Formula	Symmetry	Case	Method	Remark	Result
clean Cu(111)	-	inhibitor layer of butylphosphonic acid (bound by BuPO3H2 → PC4H10O3* + ½ H2), 1.48 nm² surface unit cell	optB88-vdW//r²SCAN+rVV10	r2SCAN+rVV10 missed its lab check on layers' densities and losses	saturation coverage (until sites run out or further molecules gain over 1.0 eV less than the first) 5.4 molecules per nm²
hydroxylated α-Al2O3(0001) at 15.3 bridging OH per 100 Å², after replacing 0.7 OH per 100 Å² by F	-	surface unit cell of 1.37 nm²	RPBE//r²SCAN+rVV10	-	shift of the vacuum level from the unmodified surface (against the potential deep in the slab) 0.14 eV
perovskite NaTaO3	-	(001) film at -2% biaxial strain, space group Pnma	r²SCAN+rVV10	not checked against measurements	share of O in the valence band edge 0.98; share of Ta in the conduction band edge 0.95; share of O in the conduction band edge 0.05
NMe3 adsorbed on amorphous Si3N4 with 4.3 NH2 and 4.3 NH per nm²	-	molecular adsorbate, areal density 0.86 nm⁻²	rev-vdW-DF2//r²SCAN+rVV10	not checked against measurements; one small patch, and a learned potential made the glass; the surface is metastable, as it has a lower form	adsorption energy (negative if bound) -0.50 eV
Al2O3 layer on the (0001) surface of GaN	-	Al atom (bonded to 4 O at 1.86 to 2.05 Å; 1.7 Å from the defect's centre; 4.1 Å into the amorphous Al2O3 from the interface at the Ga face (0001) of GaN) at an O vacancy (charge 0; 3.6 Å into the amorphous Al2O3 from the interface at the Ga face (0001) of GaN) in a stack	PBEsol ΔSCF on HSE06 geometries	atoms' shifts narrowly missed their lab check; one small model of the interface; the glass has partly ordered; the frozen core made Al's shifts 12% off in test molecules	core-level Al 2p binding-energy shift (relative to the same atom without the defect) -0.82 eV; initial-state part of the Al 2p shift (relative to the same atom without the defect) -0.16 eV; final-state (screening) part of the Al 2p shift (relative to the same atom without the defect) -0.66 eV
Ge-alloyed BaTiO3 perovskite with 1 Ge on the Ti sublattice per 8 formula units	-	fully relaxed, space group R3m	r²SCAN+rVV10	not checked against measurements	share of O in the valence band edge 0.99; share of Ti in the conduction band edge 0.90; share of O in the conduction band edge 0.09
Al2O3 on 4H-SiC(0001)	-	O atom (bonded to 1 C at 1.46 Å and 2 Al at 1.88 to 1.90 Å; 0.4 Å into the amorphous Al2O3 from the interface at the C face (000-1) of 4H-SiC) in a stack	PBEsol ΔSCF on HSE06 geometries	atoms' shifts narrowly missed their lab check; one small model of the interface	core-level O 1s binding-energy shift (relative to the mean line inside the amorphous Al2O3) 0.17 eV; initial-state part of the O 1s shift (relative to the mean line inside the amorphous Al2O3) 0.86 eV; final-state (screening) part of the O 1s shift (relative to the mean line inside the amorphous Al2O3) -0.69 eV
coincidence interface of Al(111) with Al-terminated α-Al2O3(0001)	-	surface cell ratio 3:1, misorientation 30°, ε1 = 2.8% and ε2 = 2.8% in Al2O3	r²SCAN	this method missed its lab check; an idealized interface	work of adhesion 0.91 J/m²; work of separation (each face keeping its interfacial atoms) 1.54 J/m²
YNi4Si	No. 65	cell chosen so that a < b	PBEsol + Boltzmann transport	the same calculation in r2SCAN missed its lab check	phonon-limited resistivity at 373 K (along a) 24.0 μΩ cm; phonon-limited resistivity at 373 K (along b) 15.2 μΩ cm; phonon-limited resistivity at 373 K (along c) 19.0 μΩ cm; phonon-limited resistivity at 373 K (averaged over directions) 18.7 μΩ cm
amorphous In-Ga-Zn-O (In:Ga:Zn = 2:1:1)	-	O atom (bonded to 3 In and 1 Zn; to 3 In and 1 Ga without the defect; 2.70 Å from the defect) at interstitial H (charge -1; as a hydroxyl; nearest metals Ga at 2.5 Å, Ga at 2.6 Å, In at 2.7 Å, In at 2.7 Å and In at 2.8 Å)	LAK on r²SCAN geometries	such values missed their lab check; a learned potential made the glass; metals trap two of the electrons, and in HSE06 such forms are almost never as stable as charge +1; includes a lasting rearrangement of the glass	quadrupole coupling C_Q of ¹⁷O -1.39 MHz
NiCuSb2	No. 164	-	LAK	not checked against measurements	Fermi surface area summed over both spins 25.2 Å⁻²; mean Fermi velocity 9.30 ×10⁵ m/s; density of states at the Fermi level 0.336 states/(eV atom)
S substituting for Co at the coincidence interface of CoAl(110) with Si-terminated 3C-SiC(111)	-	one solute atom per 0.90 nm², matched at 8:11 surface cells, rotated by 12.4°, SiC strained by 3.1% and -3.3%	RPBE	not checked against measurements; an idealized interface, with no sites tried inside the SiC; the host has moments that may be an artifact; the interface was relaxed in a higher electronic state	segregation energy from a substitutional site in bulk CoAl (negative if bound) (most stable site) -2.72 eV
ordered Hf0.5Zr0.5O2	No. 7	N_{O}, polar orthorhombic phase, Hf and Zr in alternate (001) planes, charge +1, at a 3-fold site of O, C1 symmetry, local vibrational mode: the only one	RPBE at r²SCAN's lattice	its lab check passed, but had no case like this; may lie within the host's longitudinal optical band	harmonic wavenumber 779 cm-1
hydroxylated (0001) slab of hexagonal La2O3 bearing 10.0 OH per square nanometer of surface	-	reaction OH* + EtSH → SEt* + H2O (surface group's replacement), surface cell area 1.20 nm²	r²SCAN+rVV10	the saddle covers only a later part of the step	zero-point correction to the activation barrier (from an intermediate) -0.01 eV; zero-point correction to the transition-state energy (relative to the separated reactants) 0.10 eV
interstitial Al atom in OSG (SiCOH) with two methyl groups per three Si atoms	-	charge state 0, averaged over the lowest-energy site in each cell	r²SCAN+rVV10 on r²SCAN geometries	not checked against measurements; the glass is a bond-switching model	solution energy (against bulk Al) 2.03 eV; solution energy (against a free Al atom) -1.71 eV
CHC adsorbed on the Rh(111) surface precovered with 6.0 × 10^14 CH3C/cm²	-	1.01 nm² surface supercell	rev-vdW-DF2	this method missed its lab check on clean surfaces	formation energy (against CH4(g) and H2(g)) 2.88 eV; change in adsorption energy from the clean surface (positive if weaker) 0.44 eV